Simulation summary

crystal & space group & system & functional & remark & result \\
\hline
YFe2GeP & I4mm & neutral Y vacancy, 25-atom cell & r2SCAN meta-GGA & doubtful: the average over energy may be far from the value at the Fermi level itself, and can even change the other way & density of states within about 0.4 eV of the Fermi level 0.702 states/eV per atom \\
trigonal Ca1 In1 Pd1 & P31m & - & r2SCAN+SOC & - & density of states within about 0.4 eV of the Fermi level 0.468 states/eV per atom \\
4Ha-niobium(IV) selenide & - & $\mathrm{Sb_{Se}}$ (site 4 of 4), sublattice concentration 1/24 & DFT-LDA & - & density of states within about 0.4 eV of the Fermi level 0.763 states/eV per atom \\
trigonal Au3 Cu1 Ni2 Sn6 & P$\bar{3}$1m & - & HSE06 hybrid DFT & - & density of states within about 0.4 eV of the Fermi level 0.311 states/eV per atom \\
monoclinic Sc6 Se1 Te2 & C2/m & neutral $\mathrm{Se_{i}}$, 27-atom simulation cell & rev-vdW-DF2 & - & density of states within about 0.4 eV of the Fermi level 0.834 states/eV per atom \\
Y8P4Se3 & C2/m & - & DFT (PBEsol) & - & density of states within about 0.4 eV of the Fermi level 0.363 states/eV per atom \\
La2Cu2O5 & Pbam & - & optB88-vdW & - & density of states within about 0.4 eV of the Fermi level 0.249 states/eV per atom \\
orthorhombic Gd3 O1 Sn1 & C222 & $\mathrm{In_{Sn}}$, sublattice concentration 1/6 & r2SCAN meta-GGA & - & density of states within about 0.4 eV of the Fermi level 0.684 states/eV per atom; spin polarisation near the Fermi level 0.09 %; net spin moment of the cell 0.201 μB; largest spin moment on one atom 7.146 μB \\